DFT results

We ran DFT-PBEsol on substitutional P on Sc sites at the Σ5 (310)[001] STGB in L1₂ Al3Sc (solute concentration per unit boundary area: 0.95 nm⁻²) (remark: not checked against measurements) and found that its segregation energy from the same sort of site in bulk Al3Sc (negative if bound) (most stable site) is -1.48 eV.